Calculations on a lithium atom occupying a zinc lattice site adjacent to a zinc vacancy in ZnO (charge -2, spin 1/2, about C1 symmetry, nucleus: Li with 4 O at 1.92 to 1.98 Å, part of the defect, 1.98 Å from the atom with the most spin) with hybrid DFT (HSE06) yield an A(⁷Li) principal value (smallest in magnitude) of 2.90 MHz, an intermediate-magnitude principal component of the ⁷Li HFC tensor of -5.77 MHz and a largest-magnitude principal value of the ⁷Li hyperfine tensor of -6.56 MHz.